DFT results

crystal; space group; case; theory; result
ZrGe7O16; P2; (111) facet; r²SCAN; surface energy 0.91 J/m²
Tl2Ni3CoS6; P-3m1; -; r²SCAN; energy of formation -0.47 eV per atom